SG4 predicts that TaNbFe intermetallic (#74) has a volume of 15.2 Å³ per atom. HSE06 hybrid DFT gives BaNa$_{2}$Y intermetallic (#123) (remark: doubtful: it relaxed to a cell whose proportions differ from the given one's by over 8%; without LO-TO splitting) a top optical phonon of 150 cm⁻¹. DFT (PBEsol) predicts that CdMg2S2Se (Cmc21) has a transverse speed of sound in a polycrystal of 2.183 km/s and an elastic Debye temperature of 252.7 K. DFT (PBEsol) predicts that Cs3RbAu4 (Pm-3m) has a mean electron mass of 0.33 electron masses. AM05 predicts that the yttrium gold arsenide YAu$_{2}$As$_{2}$ (#164) has an energy of formation of -0.56 eV per atom. DFT (PBEsol) predicts that the lanthanum nickel silicide LaNi$_{2}$Si$_{2}$ (#139) has an elastic constant C33 of 180.3 GPa, an elastic constant C44 of 74.64 GPa, a Poisson's ratio (Hill average) of 0.292, a longitudinal speed of sound in a polycrystal of 5.756 km/s, a transverse speed of sound in a polycrystal of 3.122 km/s and an elastic Debye temperature of 412.6 K. MEAM (force field) gives the aluminum nitride AlN (#225) (-0.5% isotropic strain within the (001) plane) an energy relative to the unstrained cell of 0.723 meV/atom and a mean in-plane stress, positive in tension of -2.743 GPa. PET-OMat-S (machine-learned potential) gives the gold indium copper antimonide Au$_{2}$InCuSb$_{2}$ (#160) a volume of 23.5 Å³ per atom. HSE06 hybrid DFT predicts that Sc$_{2}$ZrPdPt$_{2}$ intermetallic (#15) (+1% isotropic strain within the (001) plane) has a density of states within about 0.4 eV of the Fermi level of 0.376 states/eV per atom, an energy relative to the unstrained cell of 2.752 meV/atom and a mean in-plane stress, positive in tension of 2.377 GPa. PBEsol+DMFT gives the nickel silicide Ni$_{2}$Si (#225) a largest lasting moment of a d shell in the paramagnet of 0.072 μB, a largest instantaneous moment of a d shell of 0.981 μB and a mass enhancement of the quasiparticles of 1.248. optB86b-vdW gives Pd$_{2}$In$_{3}$ intermetallic (#164) (-1.6% isotropic strain within the (0001) plane) a density of states within about 0.2 eV of the Fermi level of 0.292 states/eV per atom. DFT (PBEsol) gives NaCaCdInBr6 (R3) a static permittivity of 11.0.